Computed values

## BaRhAl2 [No. 166]
PBEsol results
ρ0 × λ (∥ c): 34.24 10⁻¹⁶ Ω m²
Hill-averaged Poisson ratio: 0.282
vL (polycrystal): 4.457 km s⁻¹
isotropic aggregate VS: 2.455 km s⁻¹
Debye temperature from elastic constants: 283.0 K

## Ti3Rh2Pt [No. 123], constrained to the Sc3Rh2Pt lattice
PBEsol results
ρ0 × λ (∥ c): 7.652 10⁻¹⁶ Ω m²

## VMo [No. 129], superlattice with a 2 + 2 repeat
r2SCAN results
ρ0 × λ (∥ c): 6.980 10⁻¹⁶ Ω m²

## Co2Al2Si [P-3m1]
r2SCAN results
ρ0 × λ (∥ c): 14.30 10⁻¹⁶ Ω m²